{"formula": "InGaZnO4 (amorphous, low density, 5.53 g/cm³)", "case": "Zn atom (bonded to 4 O; to 5 O without the defect; 3.58 Å from the defect) at interstitial H (charge +1; as a hydroxyl; nearest metals Ga at 2.5 Å, In at 2.7 Å, In at 2.7 Å, In at 2.8 Å and Zn at 3.1 Å)", "xc": "DFT-r2SCAN", "remark": "not checked against measurements; a learned potential made the glass; without the cell's charged background, about 0.2 eV higher per unit of positive charge; with the core hole its sign may differ", "ΔEB(Zn 1s, initial state) with respect to the pristine-film Zn average [eV]": 0.18, "Zn 1s BE shift (initial state only, same atom, defective minus pristine) [eV]": 0.24}